Computed values

| Formula | Theory | Remark | log K for binding at 25 °C |
|---|---|---|---|
| the aqueous equilibrium [La(H2O)9]³⁺ + Br⁻ ⇌ [LaBr(H2O)7]²⁺ + 2 H2O | ωB97M-V/C-PCM//B3LYP-D4 with no outer waters | the same calculation in ωB97M-V/SMD missed its lab check | -0.4 |